U2Cu2As3O (P4/nmm), Si substituting for As (site 3 of 3), 16.7% Si by DFT (r2SCAN) => density of states within about 0.4 eV of the Fermi level 0.663 states/eV per atom, spin polarisation near the Fermi level 75.82 %, net spin moment of the cell 8.153 μB, largest spin moment on one atom 2.206 μB